First-principles data

* CoNiCu₂Al₆ [P3m1], Cd substituting for Cu (next to 8 Al and 3 Co), sublattice concentration 1/6: r2SCAN+SOC (remark: doubtful: it includes the strain energy of another functional's geometry) substitutional energy 1.5 eV
* Bi₂Te₃ [R3̄m], isolated sheet, 2-layer stack: PBEsol0 valence band maximum below the vacuum level 5.6 eV; vs experimental value: Bi2Te3 (R-3m): ionisation energy = 5.3 eV (photoemission threshold)
* Sc3GaN4 [R-3m]: mBJ calculated widest band gap in the vicinity of the Fermi level 1.516 eV, calculated gap between the highest occupied and lowest unoccupied levels 1.516 eV
* SnPbSSe [P3m1]: HSE03 (remark: doubtful: so small a gap may close between the k-points) calculated band gap 0.0 eV
* PtPdSi₂(010) slab [P2₁/m], 5.3 Å slab: vdW-DF-cx electron work function 4.7 eV
* β-NaFeO2-type MgSiN₂: HSE06@PBE calculated widest band gap in the vicinity of the Fermi level 5.353 eV, calculated gap between the highest occupied and lowest unoccupied levels 5.353 eV; vs experimental value: band gap = 5.6 eV (X-ray emission and absorption)
* Sc₄SbAs₃Se₈Te₄ [R3m]: r2SCAN+D3(BJ) me* 0.26 m₀
* CuMnO₂ [P1̄], Li substituting for Cu, sublattice concentration 1/8: PBEsol unit-cell parameter a 2.842 Å, b 3.087 Å, lattice constant c 5.847 Å, average distance from the dopant site to its 2 nearest neighbors 1.822 Å, volume change per atom 0.121 %
* Pb4Te3Se [Pm-3m]: GFN1-xTB (tight binding) atomic volume 29 A^3/atom
* Cs2RbTaO8 [I-42m]: PBE0@PBE calculated band gap 6.7 eV
* GaAlN2 [P3m1], O substituting for N (next to 4 Al), 6.25% O: PBEsol unit-cell parameter a 3.157 Å, lattice constant c 10.23 Å, average distance from the dopant site to its 4 nearest neighbors 1.969 Å, volume change per atom 1.114 %
* HfTi2 [P-6m2], (11-20) surface, 4.7 Å film: PBEsol electron work function 3.8 eV